First-principles data

| crystal | space group | system | method | remark | isotropic ¹³C hyperfine coupling a [MHz] | axial ¹³C hyperfine coupling b (A∥ = a + 2b) [MHz] | net spin on the atom (in its Voronoi cell) [electrons] |
|---|---|---|---|---|---|---|---|
| 3C-SiC | F-43m, no. 216 | silicon interstitial ($\mathrm{Si_{i}}$), 3C polytype, charge +3, spin 1/2, about C3v symmetry, nucleus: C with 4 Si at 1.82 to 1.90 Å, 3.65 Å from the atom with the most spin, mean of 3 alike | DD-PBE0 on HSE06 geometries | the cell is far too small for this state | 30.1 | 0.07 | 0.005 |
| diamond (C) | - | substitutional silver dopant ($\mathrm{Ag_{C}}$), charge +2, spin 1/2, about C3v symmetry, nucleus: C with 3 C at 1.49 Å and 1 Ag at 1.89 Å, with the most spin | DD-PBE0 on HSE06 geometries | - | 65.0 | 57.7 | 0.457 |